Simulation summary

Task: estimate the DFT-r2SCAN result for the (210) surface of CdSiN2 (space group #33).
Answer: surface energy 1.82 J/m2

Task: estimate the DFT-r2SCAN result for U4Zr5C9 (space group #162).
Answer: density 9.89 g/cm³, energy above competing phases 9 meV/atom, cohesive energy 7.28 eV/atom and states at Fermi level 0.51 per eV per atom

Task: estimate the DFT-r2SCAN result for Y5Nb2O12 (space group #12).
Answer: shear modulus 73 GPa and Young's modulus 189 GPa

Task: estimate the DFT-r2SCAN result for Co21Cu6Al23Si4 (space group #215).
Answer: bulk modulus 162 GPa